Formula  System  Functional  Remark  Reaction energy per molecule (from the uncoated surface and the gas, negative if favourable) [eV]
clean rutile SnO2(110) slab  ordered monolayer of the amine C4H11N (R-NH2 → RNH2*, R = butyl), 4.66 molecules/nm², 2 per cell  r2SCAN+rVV10 on rev-vdW-DF2 geometries  not checked against measurements; sensitive to the slab's thickness; not every molecule is bonded to the surface  -1.66